rev-vdW-DF2 run on solid Zr(C12H24N3)2Cl2 (C12H24N3 has SMILES CC(C)N=C([N-]C(C)C)N1CCCCC1), hypothetical molecular crystal isostructural with its titanium counterpart, space group P-1, 2 formula units per primitive cell finished: mean Zr-Cl bond length = 2.460 angstrom, mean Zr-N bond length = 2.227 angstrom, shortest intermolecular H···H distance = 2.07 angstrom, shortest intermolecular d(Cl···H) = 2.72 angstrom, shortest intermolecular d(C···H) = 2.78 angstrom
rev-vdW-DF2 run on solid Zr(C11H23N2)(C5Me5)Cl2 (C11H23N2 has SMILES CCN=C([N-]C(C)(C)C)C(C)(C)C), ordered representation of a disordered molecular crystal, in space group P21/c, primitive cell containing 8 formula units finished: mean Zr-Cl bond length = 2.449 angstrom, mean Zr-N bond length = 2.225 angstrom, mean Zr-C bond length = 2.554 angstrom, shortest intermolecular d(Cl···H) = 2.60 angstrom, shortest intermolecular d(C···H) = 2.57 angstrom, shortest intermolecular H···H distance = 2.18 angstrom